DFT results

crystal & space group & system & theory & remark & result \\
\hline
LuGa₄N₅ & I4/m, No. 87 & - & DFT-PBEsol & - & E_f -0.46 eV atom⁻¹ \\
Ga₃Al₂N₄P & R3m, No. 160 & - & DFT-PBEsol & - & density of states within about 0.2 eV of the Fermi energy 0.066 states/eV per atom \\
Cu3Au2Sn & C2/m & -3% biaxial strain in the (010) plane & r²SCAN+SOC & - & volume per atom 15.4 Å³/atom \\
NiRh₃Si₈ & Pm-3m, No. 221 & - & DFT-PBEsol & doubtful & formation energy referenced to the Fm-3m phases of NiSi₂ and RhSi₂ -23.79 meV per atom \\
Fr₄K₂IBr₅ & Cm, No. 8 & - & DFT-r2SCAN & - & E_f -2.00 eV atom⁻¹ \\
Ti₄WC₄ & I4/m, No. 87 & - & GFN1-xTB (tight binding) & - & lowest zone-centre optic mode frequency (negative when imaginary) 124.4 1/cm \\
Ga₄B₂As₃Sb₃ & P3m1, No. 156 & +0.5% biaxial strain in the (0001) plane & DFT-r2SCAN & - & volume per atom 22.9 Å³/atom \\
ordered In₀.₂Al₀.₈N & Imm2, No. 44 & - & rev-vdW-DF2 & doubtful: it includes the strain energy of another functional's geometry & E_f -1.23 eV atom⁻¹ \\
BaGaSb & P3m1, No. 156 & - & DFT (LDA) & - & volume per atom 30.1 Å³/atom \\
SrCuZnGa₂ & I-4m2, No. 119 & - & DFT-PBEsol & - & ρλ product along [001] 11.56 10⁻¹⁶ Ω m² \\
Ga₂AlAsSb₂ & P3m1, No. 156 & - & MS-PBEl & - & volume per atom 27.5 Å³/atom \\
LuZnPO & R-3m, No. 166 & - & DFT-PBEsol & - & B0 114 GPa \\